First-principles data

DFT (r2SCAN) predicts that orthorhombic Ba-Co-Ga compound BaCoGa4 (Pmma) has a mean atomic volume of 20.1 Å^3/atom.
DFT (r2SCAN) gives monoclinic AgZn2F6 (silver zinc fluoride) (C2/m) a mean atomic volume of 12.6 Å^3/atom.
DFT (r2SCAN) gives Ag2Cr2PS6 (C2/m) a mean atomic volume of 19.5 Å^3/atom.
r2SCAN+U gives triclinic RbCe2Br8 (rubidium cerium bromide) (P-1) a mean atomic volume of 38.5 Å^3/atom.